## HfCl$_4$ + BBr$_3$ → HfBrCl$_3$ + BBr$_2$Cl ligand-exchange transition state in the gas phase, singlet path, step 2 of 2
ωB97X-D3(BJ) results
B–Cl distance (bond formed in the reaction): 1.79 Å
Mayer bond order of the new B–Cl bond made by the reaction: 1.27

## first-order saddle point on the gas-phase protolysis pathway from BCl$_2$F + HF to BClF$_2$ + HCl, singlet path
ωB97X-D3(BJ) results
r_B–Cl (breaking bond): 2.02 Å
breaking-bond B-Cl MBO: 0.79
r_H–F (breaking bond): 1.16 Å
breaking-bond H-F MBO: 0.43
length of the developing boron–fluorine bond: 1.55 Å
forming-bond B-F Mayer BO: 0.70